Simulation summary

formula & theory & remark & ΔE$_{seg}$ (reference: most stable solute site in bulk Cu, negative = segregation favored) [eV] \\
\hline
S in fcc Cu: grain-boundary diffusion, Σ9 (114)[1$\bar{1}$0] symmetric tilt & RPBE & the same calculation in r2SCAN missed its lab check & -0.41 \\